Ti2AlC (P6_3/mmc), Na substituting for Ti (Na_Ti) by optB86b-vdW on r2SCAN geometries (remark: not checked against measurements; a structure wasn't relaxed in its final electronic state) => defect formation energy of dissolved Na, chemical potentials fixed by bulk Na and bulk Ti 4.44 eV